Calculated properties

* the reaction RhCl(CO)2* → Rh(CO)2* + Cl* on Rh(211) precovered with 5.6 Cl per nm², 1.07 nm² cell: harmonic transition-state theory on r²SCAN+rVV10//rev-vdW-DF2 (remark: the same calculation in rev-vdW-DF2 missed its lab check on clean surfaces' barriers; any barrier to entering the layer is left out; no saddle, and the path may rise further; the slab's lower magnetic state isn't used; may be too fast, as any rise to the separated fragments isn't counted) log10 of the reaction probability per collision from the gas (300 °C, if the layer doesn't block it) 0.0